At the PBE0-D3(BJ)/SMD//B3LYP-D4 level, F⁻-induced Si–Si bond scission in the silicon model cluster SiHF2–SiH3 in water (plus 3 explicit H2O, etchant conc. 1 M, proceeding associatively) (remark: this method missed its lab check; the change with temperature is unreliable) shows a log10 of the Eyring rate per bond in s⁻¹ (80 °C, 1 mol/L of etchant) of 2.3.
According to DD-r2SCAN, the Hf_In–V_O pair in InGaZnO4 [P2/m, monoclinic] (cation-ordered model, In site with 6 nearest-neighbour O averaging 2.19 Å, O site with 1 Ga and 3 In nearest neighbours averaging 2.15 Å, net spin moment 0 μB for charge +3 and 1 μB for charge +2) (remark: one charge is never the lowest (negative U); the pair isn't bound at some charges; such values missed their lab check) has a relaxation energy (charge +3, from the geometry of charge +2) of 1.17 eV, a Huang Rhys factor (charge +3, from the geometry of charge +2) of 48, an effective phonon energy (charge +3, along the +3/+2 configuration coordinate) of 21 meV, an effective phonon energy (charge +2, along the +3/+2 configuration coordinate) of 20 meV and an emission width at 0 K (hole capture at charge +2) of 0.46 eV.
At the CCSD(T)//PBE0-D3(BJ) level, the gas-phase reaction Co(MeCp)(C2H4)2 + NH3 → Co(NH2)(C2H4)2 + MeCpH (remark: not checked against measurements; a large T1 diagnostic) shows a reaction enthalpy at 298 K of 200.1 kJ/mol.
At the ωB97M-V without VV10//ωB97X-D3(BJ) level, gaseous SiH(NMe2)2 (name: bis(dimethylamido)hydridosilicon) (remark: not checked against measurements) shows a mean static electronic polarizability of 15.5 Å³.
According to LAK on r2SCAN geometries, an In atom (bonded to 5 O; 3.51 Å from the defect) at an O vacancy (charge +2; the missing O was bonded to 3 In; nearest metals In at 2.1 Å, In at 2.6 Å, In at 3.4 Å, In at 3.5 Å and In at 3.5 Å) in amorphous In-Zn oxide (In:Zn = 2:1) (remark: such values missed their lab check, which had only other elements; a learned potential made the glass) has a quadrupole coupling C_Q of ¹¹⁵In of 179 MHz.
At the r2SCAN+rVV10 level, a free-standing (100) film of 8 cation layers cut from body-centred tetragonal (P42/mnm) ZnO (indexed on a 5.5 × 5.5 × 3.3 Å cell, bare) (remark: not checked against measurements) shows a surface stress along the cell's 3.25 Å edge (positive if tensile) of -0.93 N/m, a surface stress perpendicular to the cell's 3.25 Å edge (positive if tensile) of -1.16 N/m and a magnitude of the shear surface stress along the cell's 3.25 Å edge of 0.00 N/m.
At the TASK on r2SCAN geometries level, GaN (P63mc) with Se on 6.25% of the N sites (2.7×10²¹ cm⁻³) (periodic array of neutral dopants, at the undoped r2SCAN lattice, no spin-orbit coupling) (remark: not checked against measurements; its carriers are neither clearly free nor bound) shows a shift on doping of the lowest level into which the valence band edge splits of -0.371 eV, a spectral weight of the lowest level into which the valence band edge splits of 34 %, a shift on doping of the second-lowest level into which the valence band edge splits of 0.254 eV and a spectral weight of the second-lowest level into which the valence band edge splits of 60 %.
According to ωB97M-V//ωB97X-D3(BJ), the gas-phase dissociative electron attachment e⁻ + SbO2Br → SbO2⁻ + Br (remark: not checked against measurements) has a thermochemical threshold energy at 0 K of -1.63 eV.
At the CCSD(T)//PBE0-D3(BJ) level, the gas-phase reaction Ni(CH2CHCH2)Cp → Ni + cyclo[CH(CH2CHCH2)CHCHCHCH] (remark: not checked against measurements; a large T1 diagnostic; a ground state's spin is unsure) shows a reaction enthalpy at 298 K of 416.2 kJ/mol.
According to r2SCAN ΔSCF on r2SCAN+rVV10 geometries, a surface Ti atom (bonded to H and 8 Si; 0.1 Å below the adsorbate-free surface's top heavy atom) beside reacted HCl (split into Cl (on Ti) and H (on Si and Ti)) on bare C54-TiSi2(001) (coverage 0.64 per nm²) (remark: its lab check passed, but had no case like this; the thin slab distorts; the surface is metastable, as it has a lower form; includes a rearrangement of the slab; its calibration, in a metal, may not carry over; other products may be lower) has a core-level Ti 2p3/2 binding energy (from the Fermi level, calibrated to one measured line) of 453.85 eV.
According to PBE0-D3(BJ)//ωB97X-D3(BJ), the gas-phase ion-pair formation e⁻ + MoO2(NMe2) → MoO(NMe2)⁺ + O⁻ + e⁻ (remark: not checked against measurements) has a thermochemical threshold energy at 0 K of 12.26 eV.
At the B3LYP-D4/C-PCM level, the breaking of the silicon–oxygen bond of Si(OH)2F-OSiH3, a cluster mimicking SiO2, by the F⁻ anion with the NH4⁺ cation in water (associative reaction path, 1 M etchant as a preformed complex, 3 added explicit waters) (remark: this method missed its lab check) shows a Gibbs energy rise at 25 °C (between the two points that set ωB97M-V's barrier) of 67.2 kJ/mol.
According to BEEF-vdW on rescaled rev-vdW-DF2 geometries, Ag in place of one Si atom in the top plane of the Si-terminated IrSi(011) surface (axes b < a < c) (remark: the same calculation in rev-vdW-DF2 missed its lab check on pure metals) has a substitution energy (Ag taken from solid Ag, Si returned to solid Si) of 1.67 eV.
At the PBEsol on r2SCAN geometries level, amorphous MgAl2O4 with one added Al atom (EF at midgap) (remark: not checked against measurements; a learned potential made the glass) shows a most stable charge state of 3 e.
At the HSE06 on r2SCAN geometries level, an O atom (bonded to 2 In and 1 Ga; 3.20 Å from the defect) at an O vacancy holding one H (charge -1; as H on metal; the missing O was bonded to 4 In; nearest metals In at 1.7 Å, In at 1.9 Å, In at 2.2 Å, In at 3.1 Å and In at 3.7 Å) in amorphous In-Ga-Zn oxide (In:Ga:Zn = 10:1:1) (remark: such values missed their lab check; a learned potential made the glass; it may ionize in a larger cell; metals trap two of the electrons, and in HSE06 such forms are almost never as stable as charge +1) shows a quadrupole coupling C_Q of ¹⁷O of 3.53 MHz.
According to r2SCAN+rVV10, wurtzite GaN doped with 8.33% Fe on the cation sites (zero external stress, random alloy modelled by one Ga44Fe4N48 SQS, no domain walls) has a clamped-ion piezoelectric constant e33 of -0.93 C/m², an internal-strain part of the piezoelectric constant e33 of 1.71 C/m² and a clamped-ion elastic constant C33 of 455 GPa.